Calculated properties

Task: estimate the HSE result for CsNiC2N2Cl (space group I4/mmm, no. 139).
Answer: largest local spin magnetic moment μ_spin 1.620 μB

Q: What does r²SCAN give for La2CuIn7 (space group P4mm, no. 99)?
A: The lattice constant a is 4.661 Å and the c lattice constant is 11.87 Å.

Q: What does vdW-DF-cx give for a 2D sheet of FeWO4Cl (space group P4/nmm, no. 129) (2 ML) (remark: not the ground state)?
A: The electron band mass is 1.20 m_0.

Task: estimate the MACE-MPA-0 (machine-learned potential) result for the V(Al)^0 defect (next to 6 Al, 1 Ir and 6 Pd) in IrPd3Al4 (space group R3, no. 146) (32-site supercell, all Δμ = 0 relative to the elemental phases).
Answer: E_f 2.61 eV

Q: What does r2SCAN+SOC give for the (110) surface of Sc5ZrAu4 (space group P4/mmm) (9.4 Å film)?
A: The average DOS within approximately ±0.2 eV of the Fermi level is 0.873 states/eV per atom.

Task: estimate the HSEsol result for CaPdPtGe2 (space group I-4m2).
Answer: average DOS within approximately ±0.4 eV of the Fermi level 0.399 states/eV per atom

Task: estimate the HSE result for the Ge(Si) defect in Ba2PtSi (space group Amm2, no. 38) (1-in-8 replacement).
Answer: average DOS within approximately ±0.4 eV of the Fermi level 0.437 states/eV per atom

Task: estimate the r2SCAN+D3(BJ)-ATM result for the (101) surface of V8Au (space group I4/mmm) (11.6 Å film).
Answer: surface formation energy 2.98 J/m²

Q: What does optB86b-vdW give for Y2CI2 (space group P-3m1, no. 164)?
A: The hole eff. mass (directional harmonic avg.) is 0.460 m_0.

Task: estimate the r²SCAN result for the Au(Na)^0 defect in Na3AuIn2 (space group Fd-3m, no. 227) (24-site supercell, all Δμ = 0 relative to the elemental phases).
Answer: E_f 0.11 eV

Q: What does GGA-PBEsol give for Ca2Au2Cu (space group Immm, no. 71)?
A: The average DOS within approximately ±0.2 eV of the Fermi level is 0.410 states/eV per atom.

Q: What does HSE give for a (001)-oriented YFeF6 surface (space group Fm-3m, no. 225) (4.1-Å-thick slab)?
A: The ionization potential (IP) is 8.44 eV.

Q: What does PET-OMAD-S (machine-learned potential) give for HfCuZn (space group P-62m, no. 189)?
A: The cell volume per atom is 15.3 Å3/atom.

Task: estimate the r²SCAN result for a (100)-oriented CsO2Cl surface (space group Cmcm, no. 63) (16.2-Å-thick slab).
Answer: CBM depth below vacuum 2.08 eV

Q: What does HSE give for a (11-20) thin film of MgCu2Se2 (thickness t ≈ 8 Å (ordered-cell indices), Te substitution at the outermost Se sites)?
A: The CBM depth below vacuum is 3.39 eV.

Q: What does GGA-PBEsol give for a neutral Fe vacancy (next to 8 Fe, 2 Ni and 2 Pt) in Fe9PtPdNi (space group Pm) (24-atom cell, from the pure elements)?
A: The E_f is 1.66 eV.

Task: estimate the r²SCAN result for the Hg(Cd) defect (site 1 of 3) in Cd3ZnTe4 (space group Pm, no. 6) (1-in-12 replacement).
Answer: ΔE_sub 0.77 eV

Q: What does HSE give for Ge2BiTaO6 (space group P1) (remark: doubtful: the cells may differ in a second way, such as a distortion that only some of them made, so their differences needn't come from the stated change)?
A: The calculated band gap is 3.03 eV.

Task: estimate the HSE result for the V(O)^0 defect (site 3 of 4) in Lu2ZnO4 (space group C2/m, no. 12) (28-site supercell).
Answer: average displacement of first-nearest-neighbor atoms away from the defect site -0.346 Å and displacement d_max of the most displaced host atom 0.540 Å

Q: What does r2SCAN+D3(BJ) give for a 2D sheet of InGeS3 (space group P-31m, no. 162) (4 ML)?
A: The cleaving energy is 0.29 J/m².

Q: What does GGA-PBEsol give for platinum trifluoride (PtF3) (space group P321, no. 150)?
A: The density ρ is 6.662 g/cc, the mean nearest-neighbour distance is 2.017 Å, the lattice constant a is 5.479 Å, the c lattice constant is 7.249 Å and the mean separation ⟨d⟩ between platinum and its 6 closest neighbors is 2.038 Å.

Q: What does HSE give for a (010)-oriented HfGe surface (space group Cmcm, no. 63) (10.0-Å-thick slab)?
A: The work function is 3.73 eV.

Q: What does optPBE-vdW give for a (100)-oriented Ni6GeTe2 surface (space group I4mm, no. 107) (5.5-Å-thick slab) (remark: doubtful: it includes the strain energy of another functional's geometry)?
A: The surface formation energy is 1.14 J/m².

Task: estimate the vdW-DF result for a (100)-oriented surface of potassium difluoroiodate (KIO2F2) (space group Pca21, no. 29) (8.3-Å-thick slab).
Answer: calculated direct band gap 4.204 eV

Q: What does rVV10 give for a neutral V-on-Mo antisite (site 2 of 3) in Mo3VS5Se3 (space group P3m1) (36-atom cell)?
A: The average DOS within approximately ±0.4 eV of the Fermi level is 0.248 states/eV per atom, the spin polarization near the Fermi level is -17.34 %, the total magnetic moment per cell is 2.652 μB and the largest local spin magnetic moment μ_spin is 0.791 μB.

Q: What does HSE give for the V(Pd)^0 defect in Y5Rh2Pd (space group Fmmm, no. 69) (32-site supercell)?
A: The average DOS within approximately ±0.4 eV of the Fermi level is 0.698 states/eV per atom.

Q: What does HSE give for a (101)-oriented surface of lithium oxide (Li2O) (space group P42/mnm, no. 136) (10.0-Å-thick slab)?
A: The mean nearest-neighbour distance is 1.849 Å, the z_max − z_min of the slab's atomic positions is 8.664 Å and the shortest nearest-neighbor distance is 1.777 Å.

Task: estimate the LDA result for the Ru(Co) defect (next to 6 Co, 3 Fe and 3 Ni) in FeCoNi3 (space group P3m1, no. 156) (dopant: Ru, 12.5%).
Answer: average DOS within approximately ±0.4 eV of the Fermi level 1.456 states/eV per atom, spin polarization near the Fermi level -27.03 %, total magnetic moment per cell 38.16 μB and largest local spin magnetic moment μ_spin 2.164 μB

Q: What does r²SCAN give for BeCdSSe (space group P3m1, no. 156)?
A: The cell volume per atom is 21.0 Å3/atom.

Q: What does r2SCAN+D3(BJ) give for the Sb(In)^0 defect (next to 3 P and 1 Sb) in In5AlP4Sb2 (space group Pmm2, no. 25) (24-site supercell)?
A: The total magnetic moment per cell is 0.000 μB and the largest local spin magnetic moment μ_spin is 0.000 μB.

Task: estimate the BEEF-vdW result for the Pd(Rh) defect in Mg2RhSn (space group P63/mmc, no. 194) (1-in-8 replacement) (remark: doubtful: it includes the strain energy of another functional's geometry).
Answer: ΔE_sub -0.06 eV

Q: What does GGA-PBEsol give for Sb substituting for Ca in Ca2Ta2O7 (space group Fd-3m) (1 in 8)?
A: The total magnetic moment per cell is 0.999 μB and the largest local spin magnetic moment μ_spin is 0.082 μB.